Simulation summary

## monoclinic ZrO2, Zr-site Al (Al_Zr), net charge -1 e
GGA-PBEsol results
minimum aluminum–oxygen separation r_min: 1.87 Å
k_stretch(Al–O) for the nearest O: 4.9 eV/Å²
separation of aluminum from its 2nd nearest neighbouring oxygen atom: 1.94 Å
k_stretch(Al–O) for the 2nd closest O atom to Al: 2.6 eV/Å²
3rd shortest Al–O interatomic distance: 1.97 Å
spring constant for stretching between aluminum and the 3rd closest oxygen atom: 0.6 eV/Å²

## alpha-Al2O3 in R-3c
HSE results
d(Al–O) for the 3 closest O atoms: 1.85 Å
radial force constant kr between Al and each of its 3 nearest O neighbours: 6.4 eV/Å²
d(Al–O) for the 4th–6th nearest O atoms: 1.97 Å
k_stretch(Al–O) for the 4th–6th nearest O: 1.4 eV/Å²